Compound  Space group  Case  Functional  Result
YScO4  Cm  -  PBEsol  lowest optical phonon at the zone centre (negative if imaginary) 163.8 cm⁻¹
tetragonal V2LuYSe8  I-4, no. 82  -  r2SCAN-L  formation energy -1.0 eV per atom
Zr3N2  R-3m  -  PET-OMat-S (machine-learned potential)  formation energy -1.5 eV per atom
monoclinic Na4H2O2BrCl  Pm, no. 6  -3% uniaxial strain along [010]  r2SCAN  volume 16 Å³ per atom
NaLaHfSnO6  R3  -  WC  energy of mixing from NaLaSn2O6 and NaLaHf2O6 in the R3 structure -11.19 meV/atom
orthorhombic PbSnGe2  Pmc2_1, no. 26  -  PBEsol  density of states within about 0.2 eV of the Fermi level 0.101 states/eV per atom; shear modulus (Hill average) 24.87 GPa; Young's modulus (Hill average) 63.43 GPa; Poisson's ratio (Hill average) 0.275; longitudinal speed of sound in a polycrystal 3.506 km/s; transverse speed of sound in a polycrystal 1.953 km/s
GaAl4P4As  R3m  on the lattice of GaAl4P4Sb  HSE06  computed smallest direct gap 2.437 eV
EuNiGe3  I4mm  -  HSE06  lowest optical phonon at the zone centre (negative if imaginary) 98.35 cm⁻¹